At the HLE16 level, rhombohedral Au3TaSSe3 (space group R3m, rhombohedral) shows an electron effective mass of 1.81 m_e.
According to TM, PdPtH6 (space group R-3) has a volume of 8 Å³/atom.
At the HSE level, Cd5ZnS2Te4 (space group P3m1) shows a computed smallest direct gap of 1.039 eV and a hole mass (harmonic mean over directions) of 0.287 m_e.
According to r2SCAN+D3(BJ), LiNbO3-type MgTiO3 (space group R3c) has a mean electronic relative permittivity of 4.691, a long-wavelength refractive index (mean over directions) of 2.166 and a birefringence (extraordinary less ordinary index) of -0.113. Experimentally, MgTiO3 (geikielite (hexagonal), R-3) has a refractive index of 2.19 (mean index).